We ran r²SCAN on Nb4VMo [P-3m1] and found that its reflectance (450 nm) is 57 %, its reflectance (550 nm) is 59 %, its reflectance (633 nm) is 61 % and its reflectance (650 nm) is 61 %.
When weberite-type Na2Te2O7 is calculated with r²SCAN, the shear modulus is 81.0 GPa, the Young's modulus is 196 GPa, the Poisson ratio is 0.21, the density is 5.01 g/cm³, the hydrostatic bulk modulus is 110 GPa and the universal anisotropy index is 0.23.
When CsC4O3SF9 [P21] is calculated with r²SCAN, the r2SCAN gap without the coupling is 6.33 eV.
We ran r²SCAN+rVV10 on GaRhF6 [C2/m] and found that its electrons per atom (filled shells, F 2p) is 5.5 and its band centre from the valence band top (filled shells, F 2p) is -4.41 eV.
We ran r²SCAN on CuBeGaSe3 [Cm] and found that its elastic constant (C11) is 139 GPa, its elastic constant (C12) is 35.8 GPa, its elastic constant (C13) is 44.5 GPa, its elastic constant (C22) is 125 GPa, its elastic constant (C23) is 50.6 GPa and its elastic constant (C33) is 126 GPa.
When C16H18OS [P-1] is calculated with r²SCAN + spin-orbit coupling, the valence spin splitting is 0.00 meV, the valence spin splitting coefficient α is 0.00 eV Å, the conduction spin splitting is 0.00 meV and the conduction spin splitting coefficient α is 0.00 eV Å.
We ran r²SCAN on NaMg2InF8 [Cmmm] and found that its electron density of states mass is 0.66 m_e, its effective density of conduction states at 300 K is 1.3e+19 per cm³, its distance to the next conduction band is 4.29 eV, its hole mass is 19 m_e, its hole density of states mass is 27 m_e and its effective density of valence states at 300 K is 3.5e+21 per cm³.
When NdP3O9·3H2O [P-6] is calculated with r²SCAN, the volume is 10.7 Å³ per atom.
When ScMgRh2 [P4/mmm] is calculated with r²SCAN, the volume is 15.6 Å³ per atom.
We ran r²SCAN on SrNi6P2 [Cmmm] and found that its states at the Fermi level per eV per atom of its element (Sr 4d) is 0.21, its states at the Fermi level per eV per atom of its element (Ni 3d) is 0.73 and its states at the Fermi level per eV per atom of its element (P 3p) is 0.37.
When Ni15O28 [P1] is calculated with r²SCAN+U, the bulk over shear modulus is 1.46, the longitudinal sound speed is 5.22 km/s, the transverse sound speed is 3.13 km/s, the mean sound speed is 3.46 km/s, the Debye temperature is 471 K and the minimum lattice thermal conductivity is 1.3 W/(m K).
We ran r²SCAN on Ca3Y3Pd4 [Amm2] and found that its interband ε2 (3 eV) is 6.9 and its interband ε2 (5 eV) is 5.2.
We ran r²SCAN on Ni5Ru [Cmmm] and found that its unscreened plasma energy of free electrons is 5.14 eV, its least unscreened plasma energy over polarisations is 4.84 eV, its plasmonic quality −ε1/ε2 at 633 nm is 0.47, its sunlight absorbed by an opaque piece is 29 %, its daylight through a 10 nm film is 15 % and its width of hyperbolic range is 0.00 eV.
When CsKTl2Te2 [P-3m1] is calculated with HSE, the calculated least direct gap is 2.28 eV, the calculated band gap with spin-orbit coupling is 1.28 eV and the calculated least direct gap with spin-orbit coupling is 1.69 eV.
We ran HSE on Ac3Mg2TcO9 [P-3m1] and found that its calculated band gap is 1.03 eV.
We ran r²SCAN on Ni2CuZn9 [P-1] and found that its states at the Fermi level per eV per atom of its element (Ni 3d) is 0.42, its states at the Fermi level per eV per atom of its element (Cu 3d) is 0.050 and its states at the Fermi level per eV per atom of its element (Zn 3d) is 0.006.
When C14H14N4O2 [P-1] is calculated with r²SCAN+rVV10, the electron density of states mass is 5.8 m_e, the effective density of conduction states at 300 K is 3.5e+20 per cm³, the distance to the next conduction band is 0.06 eV, the hole density of states mass is 16 m_e, the effective density of valence states at 300 K is 1.6e+21 per cm³ and the distance to the next valence band is 0.02 eV.
When FeNi2 [C2/m] is calculated with r²SCAN, the energy of formation is -0.10 eV per atom.
We ran r²SCAN on Rh7Pt5 [C2/m] and found that its interband ε2 (3 eV) is 13 and its interband ε2 (5 eV) is 4.0.
We ran HSE on Mo2CrSi6 [C222] and found that its calculated least direct gap is 0.86 eV and its calculated band gap with spin-orbit coupling is 0.57 eV.
When TlAgS [Pnma] is calculated with r²SCAN shifted to the HSE06 gap, the calculated onset above band gap is 0.25 eV, the onset of direct absorption at 10 per μm is 2.35 eV, the direct absorption at 589 nm is 7.6 per μm and the efficiency of an ideal solar cell 0.5 μm thick by direct absorption is 26.3 %.
We ran r²SCAN+U on CrO(PO4) [Cc] and found that its Curie Weiss temperature is -8.7 K.
When YRh3 [P63/mmc] is calculated with r²SCAN, the interband ε2 (0.5 eV) is 105, the interband ε2 (0.75 eV) is 67, the interband ε2 (1 eV) is 50, the interband ε2 (1.25 eV) is 45, the interband ε2 (1.5 eV) is 42 and the interband ε2 (2 eV) is 28.
We ran r²SCAN+rVV10 shifted to the HSE06 gap on (O2)Bi2F6 [Cmce] and found that its onset of direct absorption at 1 per μm is 4.00 eV, its calculated onset above band gap is 0.15 eV, its onset of direct absorption at 10 per μm is 4.09 eV, its direct absorption at 589 nm is 0.00 per μm and its efficiency of an ideal solar cell 0.5 μm thick by direct absorption is 0.0 %.
We ran r²SCAN on NiSbP [P21/c] and found that its electrons per atom (filled shells, P 3p) is 3.6 and its band centre from the Fermi level (filled shells, P 3p) is -3.95 eV.
We ran r²SCAN on Mn3CrTe4 [P-3m1] and found that its unscreened plasma energy of free electrons is 1.28 eV, its least unscreened plasma energy over polarisations is 1.15 eV, its lowest plasmon is 16.34 eV, its sunlight absorbed by an opaque piece is 63 %, its daylight through a 10 nm film is 37 % and its width of hyperbolic range is 0.00 eV.
When Pd4InSe8 [F-43m] is calculated with r²SCAN, the nearest neighbours (Pd–Se) is 2.50 Å and the nearest neighbours (In–Se) is 2.61 Å.
When Ag4Br2Cl2F [C2/m] is calculated with r²SCAN+rVV10, the plasma frequency is 1.22 eV, the rms Fermi velocity is 1.32 ×10⁵ m/s, the resistivity times mean free path is 49.6 ×10⁻¹⁶ Ω m², the lowest plasma frequency is 0.81 eV, the highest plasma frequency is 1.54 eV and the resistivity times mean free path along best axis is 36.5 ×10⁻¹⁶ Ω m².
We ran r²SCAN on Ba2Pt4Ga3Ge [P-4m2] and found that its unscreened plasma energy of free electrons is 4.17 eV, its least unscreened plasma energy over polarisations is 2.06 eV, its lowest plasmon is 12.04 eV, its plasmonic quality −ε1/ε2 at 633 nm is 0.66, its sunlight absorbed by an opaque piece is 36 % and its daylight through a 10 nm film is 35 %.
When AgTe3 [I4/mmm] is calculated with r²SCAN+rVV10, the resistivity times mean free path along worst axis is 30.6 ×10⁻¹⁶ Ω m².
When CsRb2EuF6 [C2/m] is calculated with r²SCAN, the electrons per atom (filled shells, Cs 5p) is 5.9, the band centre from the valence band top (filled shells, Cs 5p) is -6.27 eV, the electrons per atom (filled shells, Rb 4p) is 6.0, the band centre from the valence band top (filled shells, Rb 4p) is -8.96 eV, the electrons per atom (filled shells, Eu 5d) is 1.0 and the band centre from the valence band top (filled shells, Eu 5d) is -3.02 eV.
We ran r²SCAN+rVV10 on Ga2SbSe4 [P4/nnc] and found that its calculated least direct gap with spin-orbit coupling is 1.99 eV.